Calculated properties

According to HISS, C_O defect near the interface between amorphous Al2O3 and the amorphous In3GaZn2O8 beneath it (in the amorphous In3GaZn2O8, 5.3 Å away from interface 1) (remark: one site in one model; shallow levels aren't counted; includes a wider rearrangement of the stack) has a stable charge across the gap of amorphous In3GaZn2O8 of 6 e. According to RPBE on r2SCAN geometries, the recoil ejection of SiI from the surface of Si(100)-(2×1), with one H on each dimer atom, then modified (H replaced by I: 6.8 per nm²) (kick along the outward normal to the group SiI as a whole, which has 3 Si-Si bonds to the surface and whose Si lies 2.45 Å below the highest atom, 1.18 nm² cell at 0 K) (remark: the same calculation in r2SCAN missed its lab check on differences between elements' cohesive energies) has a frozen-atom removal energy (to take neutral SiI far away with every atom frozen) of 4.88 eV. According to r2SCAN on r2SCAN+rVV10 geometries, a surface Hf atom (bonded to 6 O, and to O of the adsorbate; 1.6 Å below the adsorbate-free surface's top heavy atom) beside the adsorbed product of the step O-GaEt2* + H2O → O-GaEt(OH)* + C2H6 (earlier: GaEt3 binds at O-H and loses Et as C2H6) on hydroxylated (-111) face of monoclinic-phase HfO2 bearing 2.3 terminal and 2.3 bridging OH groups per square nanometer (surface coverage 0.76 nm⁻²) (remark: the product may have lower forms) has a Bader charge of Hf (ground state) of 2.68 e and a Bader charge of Hf (with the core hole, counting its charge) of 2.82 e. According to harmonic transition-state theory on rev-vdW-DF2, the elementary step SiH4* → SiH3* + H* on the Si-terminated (10-12) surface of TaSi2 at a preadsorbed Si coverage of 11.8 nm⁻² (1.53 nm² of surface per periodic cell) (remark: this method missed its lab check on clean surfaces' barriers) has a log10 of the forward rate constant in s⁻¹ (200 °C) of 6.7, a log10 of the forward rate constant in s⁻¹ (300 °C) of 7.5, a log10 of the forward rate constant in s⁻¹ (400 °C) of 8.1, a log10 of the backward rate constant in s⁻¹ (300 °C, per site at unit coverages) of -1.3 and a log10 of the reaction probability per collision from the gas (300 °C) of -4.0. At the DD-PBE0 on HSE06 geometries level, a substitutional Fe impurity at the Si site (Fe_{Si}) in 3C-SiC (3C polytype, charge +2, spin 1, about Td symmetry, nucleus: C with 4 Si at 1.87 to 1.90 Å, 3.62 Å from the atom with the most spin, mean of 12 alike) (remark: may be spin-contaminated) shows an isotropic ¹³C hyperfine coupling a of 0.51 MHz, an axial ¹³C hyperfine coupling b (A∥ = a + 2b) of 0.62 MHz and a net spin on the atom (in its Voronoi cell) of 0.000 electrons. According to ωB97X-D3(BJ), gaseous PMe2(NiPr2) (name: (diisopropylamino)dimethylphosphine) has a zero-point energy of 7.431 eV. At the r2SCAN level, Zn2SnO4 (P4122), with 12.5% of Zn replaced by In (3.1 × 10^21 cm^-3) (periodic supercell, dopant charge state q = 0, site next to 4 O, undoped r2SCAN cell parameters, site point group 2, SOC not included) (remark: not checked against measurements; another form is close in energy, and other methods may prefer it) shows a number of free electrons per dopant of 1. According to LAK on r2SCAN geometries, an O atom (bonded to 3 Ga; 3.36 Å from the defect) at interstitial H (charge -1; as a hydroxyl; nearest metals Ga at 2.4 Å, Ga at 2.5 Å, Ga at 2.7 Å, Ga at 2.8 Å and In at 3.2 Å) in non-crystalline In-Ga oxide of metal composition In:Ga = 1:2 (remark: such values missed their lab check; a learned potential made the glass; it may ionize in a larger cell; metals trap two of the electrons, and in HSE06 such forms are almost never as stable as charge +1) has a quadrupole coupling C_Q of ¹⁷O of 4.57 MHz.